First-principles data

[r²SCAN] orthorhombic Au6AgPd intermetallic [Cmmm, #65], on the lattice of Au6LiAg: electronic density of states near the Fermi level (within about 0.2 eV) = 0.298 states/eV per atom
[LDA] monoclinic AgZnGaSe3 (silver zinc gallium selenide) [Cm, #8]: electronic density of states near the Fermi level (within about 0.2 eV) = 0.029 states/eV per atom
[AM05] tetragonal TiNbRu2 intermetallic [P4/mmm, #123]: electronic density of states near the Fermi level (within about 0.2 eV) = 0.998 states/eV per atom, average electron speed at the Fermi level = 3.284 10⁵ m/s
[r²SCAN] rhombohedral HfGeS2 [R-3m, #166]: electronic density of states near the Fermi level (within about 0.2 eV) = 0.433 states/eV per atom, average electron speed at the Fermi level = 6.602 10⁵ m/s, intraband plasma frequency ωp (isotropic average) = 4.954 eV, Drude plasma frequency for light polarized in the basal plane = 5.487 eV, unscreened plasma frequency along c = 3.664 eV, product of resistivity and electron mean free path, averaged over directions = 14.07 10⁻¹⁶ Ω m²
[optB88-vdW] monoclinic PtAu3 intermetallic [C2/m, #12], -2.4% biaxial strain in the (001) plane: electronic density of states near the Fermi level (within about 0.2 eV) = 0.385 states/eV per atom, average electron speed at the Fermi level = 8.041 10⁵ m/s
[HSE06] orthorhombic Hf2Nb2N3 (hafnium niobium nitride) [Imm2, #44], on the lattice of Hf2W2N3: electronic density of states near the Fermi level (within about 0.2 eV) = 0.302 states/eV per atom
[LDA (VWN)] CoSn2 [I4/mcm], +2.4% uniaxial strain along [100], other dimensions held: electronic density of states near the Fermi level (within about 0.2 eV) = 0.516 states/eV per atom
[LDA] NiAs-type scandium monotelluride, -2% biaxial strain in the (11-20) plane: electronic density of states near the Fermi level (within about 0.2 eV) = 0.767 states/eV per atom, E_strain = 8.071 meV/atom, mean in-plane stress (negative in compression) = -2.634 GPa